Formula	Space group	Case	Theory	Calculated VBM–CBM gap [eV]
Mn2As	P4/nmm	+2% uniaxial strain along [100]	HSE06	0.00
CaPdTe (calcium palladium telluride)	F-43m, cubic	-	r2SCAN0	1.74